* amorphous Ga-Zn-O with Ga:Zn = 1:2, O atom (bonded to 1 Ga and 2 Zn; 3.09 Å from the defect) at an O vacancy (charge 0; the missing O was bonded to 1 Ga and 3 Zn; nearest metals Ga at 1.4 Å, Zn at 1.6 Å, Zn at 2.2 Å, Zn at 2.3 Å and Zn at 3.2 Å): LAK on r²SCAN geometries (remark: such values missed their lab check; a learned potential made the glass) quadrupole coupling C_Q of ¹⁷O 4.54 MHz
* amorphous 1:4:1 indium-gallium-zinc oxide, O atom (bonded to 1 In, 1 Ga and 1 Zn at 1.80 to 2.12 Å), defect-free, quenched sample 3: LAK on r²SCAN geometries (remark: such values missed their lab check; a learned potential made the glass) quadrupole coupling C_Q of ¹⁷O 5.15 MHz
* amorphous In-Ga-O with In:Ga = 2:1, O atom (bonded to 3 In and 1 Ga; 3.04 Å from the defect) at interstitial H (charge -1; as a hydroxyl; nearest metals In at 2.1 Å, In at 2.4 Å, In at 2.4 Å, In at 2.7 Å and In at 2.8 Å): r²SCAN (remark: such values missed their lab check; a learned potential made the glass; the structure isn't a minimum in HSE06; it may ionize in a larger cell; metals trap two of the electrons, and in HSE06 such forms are almost never as stable as charge +1) quadrupole coupling C_Q of ¹⁷O -1.54 MHz, field-gradient asymmetry η 0.75
* amorphous 10:1:1 indium-gallium-zinc oxide, O atom (bonded to 3 In at 2.02 to 2.16 Å), defect-free, quenched sample 7: LAK on r²SCAN geometries (remark: such values missed their lab check; a learned potential made the glass; the sign means little, as η is near 1) quadrupole coupling C_Q of ¹⁷O 4.57 MHz
* amorphous In-Zn-O with In:Zn = 5:1, O atom (bonded to 4 In at 2.13 to 2.23 Å) (the higher in coupling of 2 such), defect-free, quenched sample 3: r²SCAN with semicore states (remark: such values missed their lab check; a learned potential made the glass) quadrupole coupling C_Q of ¹⁷O 2.22 MHz
* amorphous In-Zn oxide (In:Zn = 1:2), O atom (bonded to 4 Zn at 1.92 to 1.98 Å), defect-free, quenched sample 3: r²SCAN with semicore states (remark: such values missed their lab check; a learned potential made the glass) quadrupole coupling C_Q of ¹⁷O -3.35 MHz
* amorphous Ga-Zn-O with Ga:Zn = 2:1, O atom (bonded to 2 Ga and 2 Zn; 2.76 Å from the defect) at interstitial H (charge -1; as a hydroxyl; nearest metals Ga at 2.4 Å, Zn at 2.7 Å, Ga at 2.8 Å, Ga at 3.0 Å and Ga at 3.0 Å): HSE06 on r²SCAN geometries (remark: such values missed their lab check; a learned potential made the glass; metals trap two of the electrons) quadrupole coupling C_Q of ¹⁷O -3.30 MHz
* amorphous Ga-Zn-O with Ga:Zn = 1:5, O atom (bonded to 4 Zn; 3.55 Å from the defect) at an O vacancy (charge 0; the missing O was bonded to 2 Ga and 1 Zn; nearest metals Ga at 1.6 Å, Ga at 1.8 Å, Zn at 2.5 Å, Zn at 3.0 Å and Zn at 3.4 Å): HSE06 on r²SCAN geometries (remark: such values missed their lab check; a learned potential made the glass) quadrupole coupling C_Q of ¹⁷O -1.64 MHz
* amorphous 2:3:1 indium-gallium-zinc oxide, O atom (bonded to 1 In and 2 Zn at 1.92 to 2.06 Å), defect-free, quenched sample 6: r²SCAN with semicore states (remark: such values missed their lab check; a learned potential made the glass) quadrupole coupling C_Q of ¹⁷O 3.77 MHz
* amorphous In-Ga-O with In:Ga = 1:2, O atom (bonded to 2 In and 1 Ga at 1.78 to 2.12 Å), defect-free, quenched sample 8: r²SCAN with semicore states (remark: such values missed their lab check; a learned potential made the glass) quadrupole coupling C_Q of ¹⁷O 5.61 MHz
* amorphous In-Ga-O with In:Ga = 1:1, O atom (bonded to 1 In and 2 Ga; 3.54 Å from the defect) at an O vacancy holding one H (charge -1; as H on metal; the missing O was bonded to 1 In and 3 Ga; nearest metals In at 1.5 Å, Ga at 1.7 Å, Ga at 2.1 Å, Ga at 2.7 Å and Ga at 3.0 Å): LAK on r²SCAN geometries (remark: such values missed their lab check; a learned potential made the glass; metals trap two of the electrons, and in HSE06 such forms are almost never as stable as charge +1; includes a lasting rearrangement of the glass) quadrupole coupling C_Q of ¹⁷O 3.87 MHz
* amorphous 3:1:1 indium-gallium-zinc oxide, O atom (bonded to 2 In and 1 Ga; 3.90 Å from the defect) at an O vacancy (charge 0; the missing O was bonded to 2 In and 2 Zn; nearest metals Zn at 1.4 Å, Zn at 1.5 Å, In at 2.4 Å, In at 2.6 Å and Zn at 3.6 Å): r²SCAN (remark: such values missed their lab check; a learned potential made the glass) quadrupole coupling C_Q of ¹⁷O 6.06 MHz, field-gradient asymmetry η 0.27